ScGaO3 [P6_3cm], gap: HSE06 by the Bethe-Salpeter equation (on r²SCAN's bands, from HSE06's gap) -> first bright exciton energy (based on the HSE06 gap) 4.91 eV